DD-PBE0 on HSE06 geometries gives Mg(Si)-Mg(Si) in 4H-SiC (4H polytype, charge +1, spin 5/2, on the hexagonal site of Si and the quasi-cubic site of Si, about Cs symmetry, nucleus: Mg with 4 C at 2.08 to 2.13 Å, part of the defect, 2.08 Å from the atom with the most spin, mean of 2 alike) a magnesium-25 quadrupole coupling constant eQV_zz/h of -5.95 MHz and a spin-up minus spin-down electron count in the atom's Voronoi cell of 0.131 electrons. HSE06 predicts that S(O) in magnesium oxide MgO [Fm-3m] (charge +1, spin 1/2, about D2h symmetry, nucleus: Mg with 5 O at 1.95 to 2.14 Å and 1 S at 2.31 Å, 2.31 Å from the atom with the most spin, mean of 2 alike) has a magnesium-25 quadrupole coupling constant eQV_zz/h of -7.52 MHz, a quadrupolar asymmetry parameter ηQ of 0.04, a spin-up minus spin-down electron count in the atom's Voronoi cell of -0.003 electrons, a l = 0 projected spin population in the atom's PAW sphere of -0.001 electrons and a net p-electron spin within the atom's projector augmented-wave sphere of -0.001 electrons.